Computed values

A random distribution of Si on the Fe sublattice of FeSi2 (space group P4/mmm) (6.2 per 100 lattice sites, i.e. 19% of the Fe sublattice, ferromagnetic initialization, static lattice, directionally averaged, two-current model) was studied in PBEsol + Kubo-Greenwood (remark: spin mixing could raise it; the true value may be far higher, owing to localization; the host has few or slow carriers, so it may be off severalfold; a cell changed shape, which a film might not allow), where its residual resistivity ρ0 equals 276 μΩ cm and its ρ_res/c (c = defect concentration) equals 44 μΩ cm per % of sites.

The etch step (*N)2SiF2 + HF(g) + HF(g) → (*N)SiF3 + *NH + HF(g) (HF breaking the Si-N back bond, with a second HF as the proton's relay; once the site has reacted with 1 HF) on a-Si3N4 with 4.3 NH2/nm² and 4.3 NH/nm² (fourfold-coordinated Si, initially 1.59/1.60 Å from its F neighbors and 1.71/1.73 Å from its N neighbors, 1.71 Å bond dissociates, 1.16 nm² simulation cell) was studied in r2SCAN+rVV10 (remark: its edge-sharing tetrahedra may be unusually reactive; one patch of a glass that a learned potential made; one site of one small amorphous model; the surface is metastable, as it has a lower form), where its zero-point contribution to ΔE_rxn from separated reactants to separated products equals 0.10 eV.

Within PBEsol on r2SCAN geometries, cobalt interstitial migration in TaN (space group P-62m) (remark: not checked against measurements; may not be converged with the cell's size) is found to have a highest saddle-point energy along the Co diffusion path relative to bulk Co of 7.01 eV.

An O atom (bonded to 1 Ga and 2 Zn; 2.70 Å from the defect) at interstitial H (charge -1; as H on metal; nearest metals Zn at 1.6 Å, Zn at 1.7 Å, In at 2.9 Å, In at 2.9 Å and Zn at 3.0 Å) in amorphous oxide with a metal composition of In:Ga:Zn = 1:1:4 was studied in r2SCAN (remark: such values missed their lab check; a learned potential made the glass; usually not the lowest form at this charge), where its NQCC C_Q for ¹⁷O equals 4.28 MHz and its electric field gradient asymmetry parameter equals 0.15.

Within transition-state theory on HSE06-D3(BJ)//r2SCAN+rVV10, the reaction ZnEt* → Zn* + Et* (further dissociation; following ZnEt2 → ZnEt* + Et*; the grafted Zn is bonded to one O of the surface) on clean ZnO(10-10) (wurtzite) (1.34 nm² slab cell) (remark: not checked against measurements; a lower path may exist) is found to have a decadic logarithm of the kinetic constant for passing over the barrier, k in s⁻¹, at 100 °C of -18.6, a decadic logarithm of the kinetic constant for passing over the barrier, k in s⁻¹, at 200 °C of -12.0, a decadic logarithm of the kinetic constant for passing over the barrier, k in s⁻¹, at 300 °C of -7.7 and a decadic logarithm of the kinetic constant for passing over the barrier, k in s⁻¹, at 400 °C of -4.6.

I trapped at a vacancy of Ti in Ti2N (space group P42/mnm) (I next to 8 Ti and 2 N, host N displaced off the lattice sites) was studied in r2SCAN (remark: rough, from a coarse k-mesh), where its relaxation volume ΔV_rel equals 10.8 Å^3.

A hydroxyl's H at interstitial H (charge +1) in reduced-density amorphous InGaZnO4 (ρ = 5.53 g cm⁻³) was studied in r2SCAN (remark: such values missed their lab check, which had only other elements; a learned potential made the glass; some sites aren't minima in HSE06; some sites include a lasting rearrangement of the glass), where its absolute ²H quadrupole coupling constant C_Q, averaged over 37 sites equals 0.253 MHz, its lowest absolute value of C_Q(²H) across 37 sites equals 0.126 MHz, its maximum magnitude of the ²H quadrupolar coupling constant C_Q over 37 sites equals 0.309 MHz, its 1σ width of the distribution of ²H quadrupolar coupling (C_Q) magnitudes over 37 sites equals 0.046 MHz, its ²H nuclear quadrupole coupling constant C_Q for H on O coordinated to 1 Ga and 2 Zn (mean absolute value, 7 sites) equals 0.259 MHz and its mean absolute value of C_Q(H-2) over the 6 sites where its O neighbour is bonded to 2 In equals 0.270 MHz.

A titanium atom occupying a boron lattice site in cubic BAs (space group F-43m) (spin-polarized, total moment 0 μB at charge state +1 and 1 μB at charge state 0, not the lowest-energy structure but a metastable one at charge state +1) was studied in HISS (remark: such values missed their lab check), where its E(q = +1, Req of q = 0) − E(q = +1, Req of q = +1) equals 0.04 eV, its Huang–Rhys factor in charge state +1, starting from the geometry of charge state 0 equals 1.3, its effective phonon frequency ħΩ for charge state +1 in the +1/0 configuration coordinate diagram equals 32 meV, its E(q = 0, Req of q = +1) − E(q = 0, Req of q = 0) equals 0.04 eV, its Huang–Rhys factor in charge state 0, starting from the geometry of charge state +1 equals 1.3 and its effective phonon frequency ħΩ for charge state 0 in the +1/0 configuration coordinate diagram equals 32 meV.